formula & space group & system & functional & result & observed \\
\hline
Co3Si2 & P-6m2 & (11-20) surface, 7.5 Å film & DFT-LDA & D(E) averaged from about 0.2 eV below to about 0.2 eV above E_F 1.079 states/eV per atom; spin polarisation near the Fermi level -25.61 %; maximum spin magnetic moment on a single atom 0.585 μB & - \\
WPt3 & I4/mmm & (100) surface, 7.8 Å film & DFT (PBEsol) & D(E) averaged from about 0.2 eV below to about 0.2 eV above E_F 0.639 states/eV per atom & - \\
MgNSe3 & R-3 & two-dimensional structure, 2L & DFT-LDA & D(E) averaged from about 0.2 eV below to about 0.2 eV above E_F 0.182 states/eV per atom & - \\
B2 RuHf & - & (110)-oriented surface, 13.8 Å thick film & DFT (PBE) & D(E) averaged from about 0.2 eV below to about 0.2 eV above E_F 0.548 states/eV per atom & - \\
InTe & - & (001) film, about 9 Å thick, with Ga for the outermost In & RPBE & D(E) averaged from about 0.2 eV below to about 0.2 eV above E_F 0.523 states/eV per atom & - \\
rutile VO2 & P42/mnm & - & r2SCAN meta-GGA & D(E) averaged from about 0.2 eV below to about 0.2 eV above E_F 0.460 states/eV per atom; spin polarisation near the Fermi level 100 %; maximum spin magnetic moment on a single atom 1.126 μB & - \\
InNiAg & I4mm & (100)-oriented surface, 7.9 Å thick film & DFT (PBEsol) & D(E) averaged from about 0.2 eV below to about 0.2 eV above E_F 0.596 states/eV per atom & - \\
BaSi & - & (001) film, about 10 Å thick, with Sr for the outermost Ba & DFT (PBE) & D(E) averaged from about 0.2 eV below to about 0.2 eV above E_F 0.572 states/eV per atom & - \\
NiCoFe & P3m1 & - & r2SCAN meta-GGA & D(E) averaged from about 0.2 eV below to about 0.2 eV above E_F 0.947 states/eV per atom; mean carrier speed at the Fermi energy 3.052 10⁵ m/s; spin polarisation near the Fermi level -72.09 %; maximum spin magnetic moment on a single atom 2.821 μB & - \\
L12 AlFe3 & Pm-3m & - & r2SCAN+rVV10 & D(E) averaged from about 0.2 eV below to about 0.2 eV above E_F 0.352 states/eV per atom; mean carrier speed at the Fermi energy 3.712 10⁵ m/s; spin polarisation near the Fermi level -49.20 %; maximum spin magnetic moment on a single atom 2.500 μB & AlFe3 (DO3, Fm-3m): ordered moment 2.16 μB (for Fe, 298 K, Fe_II site (8 Fe neighbours), spin moment, neutron diffraction) \\
TiCuAl2 & Imm2 & (100) surface, 4.1 Å film & DFT (PBE) & D(E) averaged from about 0.2 eV below to about 0.2 eV above E_F 1.213 states/eV per atom & - \\
Mo2ZrN3 & P6322 & (10-10)-oriented surface, 4.3 Å thick film & DFT-LDA & D(E) averaged from about 0.2 eV below to about 0.2 eV above E_F 0.656 states/eV per atom & - \\
TiGeSi & C2/c & (001)-oriented surface, 6.5 Å thick film & r2SCAN meta-GGA & D(E) averaged from about 0.2 eV below to about 0.2 eV above E_F 0.892 states/eV per atom & - \\
AlAg2SrSb & I4mm & - & DFT-LDA & D(E) averaged from about 0.2 eV below to about 0.2 eV above E_F 0.284 states/eV per atom & - \\
AlB2-type HfB2 & - & (11-20)-oriented surface, 4.7 Å thick film & r2SCAN meta-GGA & D(E) averaged from about 0.2 eV below to about 0.2 eV above E_F 0.355 states/eV per atom & - \\
D022 Al3Ti & - & (100)-oriented surface, 3.8 Å thick film & DFT-LDA & D(E) averaged from about 0.2 eV below to about 0.2 eV above E_F 1.091 states/eV per atom & - \\